Simulation summary

Formula  Space group  System  Functional  Remark  Result
α-Si3N4  -  Zr dopant on a Si site, Wyckoff position 6c, coordinated by 4 N at an average distance of 1.74 Å  DD-RSH-CAM  less sure for a partly filled d or f shell  acceptor ionization energy (-/0) 5.62 eV; (-/0) level's depth below the conduction band minimum 1.63 eV
gamma-InSe  -  interstitial Zn  DD-RSH-CAM  a lower state may be missing; a charge may not be stable; this method missed its lab check  (+/2+) level relative to the valence band maximum 1.04 eV; (+/2+) level's depth below the conduction band minimum 0.41 eV; (0/+) level relative to the valence band maximum 1.26 eV; donor ionization energy (0/+) 0.19 eV
zinc-blende Si0.5Ge0.5  F-43m, No. 216  interstitial B, ordered compound, not a random alloy, M_tot(q = 0) = 1 μB, M_tot(q = -1) = 0 μB, q = -1 in a local, not global, energy minimum  r2SCAN meta-GGA  one charge is never the lowest (negative U); this method missed its lab check  acceptor ionization energy (-/0) 0.72 eV; (-/0) level's depth below the conduction band minimum 0.06 eV
monoclinic ordered Ga0.125Al0.875N  Cm, No. 8  Mo dopant on a Ga site, atomically ordered alloy  DD-RSH-CAM  less sure for a partly filled d or f shell  acceptor ionization energy (-/0) 4.75 eV; (-/0) level's depth below the conduction band minimum 1.24 eV; (2-/-) level relative to the valence band maximum 5.62 eV; (2-/-) level's depth below the conduction band minimum 0.37 eV